Simulation summary

Ge3Hf3N8 (Cc) by r2SCAN => conduction-band effective mass 0.53 mₑ
Al1 Cs1 H4 (I-4m2, no. 119) by PBE => E_form -0.19 eV per atom [lab value: Al1 Cs1 H4 (phase not stated): formation enthalpy -165 kJ/mol (298 K)]
Hf2 O8 V1 Zr1 (Cmmm, no. 65), -1.2% (001) biaxial strain by r2SCAN => cell parameter a 6.607 Å, length of lattice vector b 6.646 Å, unit-cell edge length c 6.386 Å, mass per unit volume 7.427 g/cm3, nearest-neighbor distance averaged over all atoms 1.989 Å, minimum first-shell coordination distance d_min of Zr 2.045 Å
cubic CsPbBr₃ (Pm-3m, no. 221) by GW (G₀W₀@LDA) => calculated minimum direct energy gap 2.480 eV
Na2 Nb1 O6 Ta1 (Fm-3m, no. 225) by PBEsol (remark: doubtful) => hole effective mass (harmonic mean over directions) 1.602 mₑ
CdSe (Fm-3m) by PBEsol => cell parameter a 5.629 Å, mass per unit volume 7.127 g/cm3, nearest-neighbor distance averaged over all atoms 2.815 Å [lab value: CdSe (cadmoselite, wurtzite type, P63mc): density 5.66 g/cm³ (X-ray density)]
Zn2SSe (P3m1), +1.5% biaxial strain in the (0001) plane, other dimensions held by RPBE => elastic strain energy 4.011 meV per atom, average of the two in-plane principal stresses (tension taken as positive) 1.894 GPa
Ba1 S2 (C2/c, no. 15), +3% (001) biaxial strain, out-of-plane dimension fixed by PBEsol => low-frequency dielectric constant 10.8